Computed values

| Crystal | Symmetry | Functional | Result |
|---|---|---|---|
| BiScSe₃ | R3m, no. 160 | vdW-DF3-opt2 | formation enthalpy -1.03 eV/atom |
| CrIr₂V | P4/mmm, no. 123 | DFT-r2SCAN | shear modulus 145 GPa; modulus of elasticity 368 GPa |
| GeRuSc | P-62m, no. 189 | r²SCAN+rVV10 | formation enthalpy -0.87 eV/atom |
| Sb₃SnZr₅ | P6₃/mcm, no. 193 | DFT-r2SCAN | density 7.84 g/cc; energy above the lowest-energy combination of other phases 33 meV atom⁻¹; E_coh per atom 5.13 eV/atom; DOS(EF) 0.66 per eV per atom |